- ZrWSn₂S₄ in P6̄m2, hexagonal: rev-vdW-DF2 energy of formation -0.90 eV per atom
- SnBi₂Te₄, 2D form: DFT-PBEsol energy of formation -0.22 eV per atom
- CSi₁₁ in P3m1, trigonal: MACE-MPA-0 (machine-learned potential) energy of formation 0.15 eV per atom
- Au₃CdSn in P3m1, trigonal: SevenNet-0 (machine-learned potential) energy of formation -0.15 eV per atom
- In₄AlBPAs₅ in Cm, monoclinic: PET-MAD-S 1.6 (machine-learned potential) energy of formation -0.24 eV per atom
- Ca2NF in P-3m1: DFT-PBEsol energy of formation -2.03 eV per atom
- Mg₂CuZnO₄ in P4mm, tetragonal: MACE-MPA-0 (machine-learned potential) energy of formation -1.90 eV per atom
- InVGe₂ in R3m, rhombohedral: revPBE energy of formation 0.29 eV per atom
- Ge₃Si₇ in Cm, monoclinic: optB86b-vdW (remark: doubtful: it includes the strain energy of another functional's geometry) energy of formation 0.02 eV per atom
- Ru₂CuNi in Pmmm, orthorhombic: PET-OMat-S (machine-learned potential) energy of formation 0.28 eV per atom
- InGa2AlSb4 in R3m: DFT-r2SCAN (remark: doubtful: it includes the strain energy of another functional's geometry) energy of formation -0.21 eV per atom
- PbZnI₄ in R3̄m, rhombohedral: PBE+D3(BJ) energy of formation -0.82 eV per atom
- TiMo₄Cr₃N₈ in P3m1, trigonal: DFT-PBEsol energy of formation -0.78 eV per atom
- CsCl-type LaTe: PET-MAD-S 1.6 (machine-learned potential) energy of formation -1.58 eV per atom [experimental value: LaTe (Fm-3m): formation enthalpy = -279.2 kJ/mol (298 K, Knudsen effusion mass spectrometry)]
- SnSiO₄ in R3̄m, rhombohedral: PW91 (remark: doubtful: it includes the strain energy of another functional's geometry) energy of formation -1.84 eV per atom
- IrCoNi2Si4 in Pm: MACE-MPA-0 (machine-learned potential) energy of formation -0.56 eV per atom
- CdTi2SnO6 in R3: DFT-PBEsol energy of formation -2.33 eV per atom
- Re₂S₃Te in P3m1, trigonal: DFT (LDA) (remark: doubtful: it includes the strain energy of another functional's geometry) energy of formation -0.30 eV per atom
- AuGaH₄ in Cmmm, orthorhombic: DFT-PBE (remark: doubtful: it includes the strain energy of another functional's geometry) energy of formation 0.31 eV per atom
- Sr₂ZrNbO₆ in P4/mmm, tetragonal: DFT-PBE energy of formation -3.01 eV per atom
- Cd4As2Se in P-6m2: DFT-PBEsol energy of formation -0.09 eV per atom
- PbGeO₂ in Cm, monoclinic: MACE-MPA-0 (machine-learned potential) (remark: doubtful: it includes the strain energy of another functional's geometry) energy of formation -1.15 eV per atom
- SnSb in P6/mmm: DFT-r2SCAN energy of formation 0.17 eV per atom
- WTa2Ge2Si4 in C2: MACE-MPA-0 (machine-learned potential) energy of formation -0.30 eV per atom